Si-doped antipolar orthorhombic Pbca ZrO2 with 6.25% of the cation sites occupied by Si, Zr30Si2O64 SQS supercell, one configuration, matched to the polar phase's (001) plane at +3% biaxial strain, own lowest-energy orientation | DFT (LDA) (remark: not checked against measurements) | energy relative to the monoclinic film 108.6 meV per formula unit
tetragonal (P42/nmc) HfO2 with Si on 6.25% of the cation sites, clamped to the polar phase's (001) plane at +3% biaxial strain, in its own lowest orientation, one quasi-random Hf30Si2O64 cell | HSE06 on r2SCAN+rVV10 geometries (remark: the same calculation in r2SCAN+rVV10 missed its lab check; the tetragonal cell is distorted, and is tetragonal only on average) | energy relative to the monoclinic film 62.9 meV per formula unit
polar Pca2₁ phase of Hf0.5Zr0.5O2 with 6.25 cat.% Ga and compensating vacancies on 1.56% of O sites, Hf15Zr15Ga2O63 SQS supercell, one configuration, matched to the polar phase's (001) plane at +3% biaxial strain, own lowest-energy orientation | HSE06 on r2SCAN+rVV10 geometries (remark: not checked against measurements) | energy relative to the monoclinic film 92.7 meV per formula unit
Si-doped antipolar orthorhombic Pbca Hf0.5Zr0.5O2 with 6.25% of the cation sites occupied by Si, Hf15Zr15Si2O64 SQS supercell, one configuration, matched to the polar phase's (111) plane at -3% biaxial strain, own lowest-energy orientation | DFT-r2SCAN (remark: not checked against measurements; the monoclinic phase is strongly distorted) | energy relative to the monoclinic film 66.6 meV per formula unit